DFT results

r2SCAN molecular dynamics predicts that the recoil ejection of O from the surface of amorphous HfO2 with 6.7 OH per nm² (1.19 nm² slab at 0 K, O launched at 12.65 eV along the outward normal from 3.17 Å below the top atom, 3 bonds to substrate Hf, single run) (remark: a learned potential made the glass) has a maximum restoring force F_max on O of 5.59 eV/Å, an O height change z − z_0 at the peak restoring force of 0.98 angstrom, an exit angle relative to the surface normal as the oxygen breaks free of 26 °, a kinetic energy of O parallel to the surface at the moment of escape of 0.46 eV, a kinetic energy in the slab upon escape of the oxygen atom of 0.55 eV and a max atomic displacement (slab atoms, at the time of O escape) of 0.50 angstrom.

r2SCAN ΔSCF on r2SCAN+rVV10 geometries gives a C atom (bonded to 2 H, N and C; one of 2 alike) of intact adsorbed SiMe3(NEt2) on clean W(110) (adsorption density 0.88 nm⁻²) (remark: not checked against measurements) a core-level C 1s binding-energy shift (relative to C bonded to 2 H, N and C in gaseous SiMe3(NEt2), after adding the adsorbate-free surface's work function) of -0.29 eV, an initial-state part of the C 1s shift (relative to C bonded to 2 H, N and C in gaseous SiMe3(NEt2), after adding the adsorbate-free surface's work function) of 2.17 eV and a final-state (screening) part of the C 1s shift (relative to C bonded to 2 H, N and C in gaseous SiMe3(NEt2), after adding the adsorbate-free surface's work function) of -2.46 eV.